Q: What does PBEsol ΔSCF on r2SCAN+rVV10 geometries give for a surface As atom (bonded to 2 Ga and In, and to Si of the adsorbate; 0.5 Å below the adsorbate-free surface's top heavy atom) beside reacted SiH2Cl2 (split into ClH2Si (on As) and Cl (on Ga)) on clean (110) surface of In₀.₅Ga₀.₅As (coverage = 0.69/nm2) (remark: its lab check passed, but had no case like this; the alloy is an ordered stand-in; its calibration, in a metal, may not carry over; other products may be lower)?
A: The BE(As 3d5/2) relative to E_vac of the surface prior to adsorption (single-line experimental calibration) is 46.04 eV.

Task: estimate the r2SCAN ΔSCF on r2SCAN+rVV10 geometries result for an As atom (bonded to 3 H, and to Hf of the surface) of intact adsorbed AsH3 on fluorinated (1̄11) facet of m-HfO₂ (θ_F = 18.3 nm⁻²) (coverage = 0.76/nm2) (remark: its lab check passed, but had no case like this; the surface is metastable, as it has a lower form; its calibration, in a metal, may not carry over; a bond of the surface opens).
Answer: BE(As 3d5/2) relative to E_vac of the surface prior to adsorption (single-line experimental calibration) 49.18 eV